DFT results

Calculations on Nb-site Ga (GaNb) in NbC (niobium(IV) carbide) (Fm-3m) with RPBE on r2SCAN geometries (remark: not checked against measurements; the ideal crystal is unstable in this method) yield a heat of solution of gallium (references: bulk Ga and bulk Nb) of 3.95 eV.

Calculations on Ta-site Ga (GaTa) in Ta4N3 (I4/mmm) (NaCl-type lattice with ordered vacancies, most favourable of the nonequivalent sites) with RPBE on r2SCAN geometries (remark: not checked against measurements) yield a heat of solution of gallium (references: bulk Ga and bulk Ta) of 2.03 eV.

Calculations on Bi on C's site in V2AlC (P63/mmc) with PBEsol on r2SCAN geometries (remark: not checked against measurements) yield a dissolution energy of Bi with bulk Bi and diamond as reference states of 10.23 eV.

With PBEsol on r2SCAN geometries, we obtain for Si-site Be (BeSi) in Ti5Si3 (pentatitanium trisilicide) (P63/mcm) (chemical-potential range limited by precipitation of the pure elements or by vacancies forming spontaneously, without other compounds as competing phases) (remark: not checked against measurements) a solution energy of Be under Ti-rich conditions, relative to bulk Be of -0.09 eV and a solution energy of Be under Si-rich conditions, relative to bulk Be of 2.15 eV.

With r²SCAN, we obtain for an excess Mg atom in borophosphosilicate glass with B/Si = 3/14 and P/Si = 2/14 (+2 charge state, Fermi level at the middle of the gap, averaged over supercells using the most stable site in each) (remark: not checked against measurements; the glass is a bond-switching model) an insertion energy relative to bulk Mg of -1.26 eV and a solution energy referenced to the isolated Mg atom of -2.97 eV.

With RPBE on r2SCAN geometries, we obtain for Mo on Hf's site in Hf (P63/mmc) (remark: not checked against measurements) a heat of solution of Mo from bulk molybdenum of 1.04 eV.

With PBEsol on rescaled r2SCAN geometries, we obtain for Br bound to the Mo vacancy in MoN (molybdenum mononitride) (Pnma) (V_Mo-trapped Br, 5 Mo/6 N coordination, host N relaxed away from lattice sites, V_Mo formation counted, Br delivered by HBr with H2 evolved, pure Mo reference) (remark: not checked against measurements; the defect's cell may have distorted, which slightly raises its energy; the small cell strains the trapped impurity, raising its energy) a solution energy without ZPE correction of 7.23 eV and a heat of solution with the ZPE correction calculated in r2SCAN of 7.25 eV.

With PBEsol on rescaled r2SCAN geometries, we obtain for interstitial O in Ta4N5 (I4/m) (most stable site, O next to 3 Ta and 4 N, O taken from O2 gas) (remark: not checked against measurements) a solution energy without ZPE correction of 1.08 eV and a heat of solution with the ZPE correction calculated in r2SCAN of 1.15 eV.

With r2SCAN+rVV10 on rescaled r2SCAN geometries, we obtain for P in an interstitial position (P_i) in W (wolfram) (Pm-3n) (most stable position, P coordination: 5 W, P source: P2(g)) (remark: not checked against measurements) a solution energy without ZPE correction of 2.89 eV and a heat of solution with the ZPE correction calculated in r2SCAN of 2.95 eV.

Calculations on Nb-site Li (LiNb) in Nb2N (niobium subnitride) (P-31m) with RPBE on r2SCAN geometries (remark: not checked against measurements) yield a heat of solution of lithium (references: bulk Li and bulk Nb) of 1.07 eV.

Calculations on W-site Sc (ScW) in WN (tungsten mononitride) (Pm-3m) (chemical-potential range limited by precipitation of the pure elements or by vacancies forming spontaneously, without other compounds as competing phases) with PBEsol on r2SCAN geometries (remark: not checked against measurements) yield a solution energy of Sc under W-rich conditions, relative to bulk Sc of -0.58 eV and a solution energy of Sc under N-rich conditions, relative to bulk Sc of -1.67 eV.

Calculations on Al-site Sc (ScAl) in NbAl3 (niobium trialuminide) (I4/mmm) (most stable of the symmetry-inequivalent sites) with RPBE on r2SCAN geometries (remark: not checked against measurements) yield a heat of solution of scandium (references: bulk Sc and bulk Al) of 0.61 eV.